r2SCAN predicts that lead pyroarsenate(211) [Imma] has a surface formation energy of 0.07 J/m^2.
r2SCAN predicts that Nb6O(110) [Fddd] has a surface formation energy of 2.41 J/m^2.
r2SCAN+rVV10 gives the (11-21) surface of Na3As [P63cm] a surface formation energy of 0.49 J/m^2.
r2SCAN predicts that the (100) surface of La3BC2O [Cmcm] has a surface formation energy of 0.83 J/m^2.
r2SCAN+rVV10 predicts that AgCoSbTe3(100) [P21] (spin-unpolarized) has a surface formation energy of 0.61 J/m^2.
r2SCAN gives BaPtGa(10-12) [P-6m2] a surface formation energy of 0.72 J/m^2.
r2SCAN predicts that cubic hafnium(IV) nitride(110) [I-43d] has a surface formation energy of 2.37 J/m^2.
r2SCAN+D3 gives Ti2PTeS(0001) [R3m] a surface formation energy of 0.27 J/m^2.